DFT results

Within LDA + Kubo-Greenwood on PBEsol geometries, randomly placed interstitial N atoms in RuAl in Pm-3m (6.1 per 100 lattice sites, atoms at rest, averaged over directions) (remark: not checked against measurements) is found to have a residual resistivity ρ_0 of 28.6 micro-ohm cm and a specific residual resistivity of the defects ρ_0/c of 4.7 μΩ cm per % of sites.